DFT results

Formula & Case & Functional & Remark & Result \\
\hline
SiHCH3* on NiSi(010) (Ni/Si termination, cell with b < a < c) & - & r2SCAN+rVV10//rev-vdW-DF2 & the same calculation in rev-vdW-DF2 missed its lab check; some starts fell apart, so it may be short-lived & formation energy (against CH4(g), SiH4(g) and H2(g)) -1.24 eV \\
cyclo[CCHCHCHCH] on O-covered Ir(211), θ(O) = 5.5 nm⁻² & 1.09 nm² cell & optB88-vdW//rev-vdW-DF2 & the same calculation in rev-vdW-DF2 missed its lab check on clean surfaces & formation energy (against CH4(g) and H2(g)) 5.05 eV; change in adsorption energy from the clean surface (positive if weaker) 0.81 eV \\
CH3CH2O coadsorbed with acac on Rh(111) (acac preadsorbed at 1.9 nm⁻²) & 1.57 nm² cell, acac: acetylacetonate & optB88-vdW//rev-vdW-DF2 & the same calculation in rev-vdW-DF2 missed its lab check on clean surfaces & formation energy (against CH4(g), H2O(g) and H2(g)) 1.18 eV \\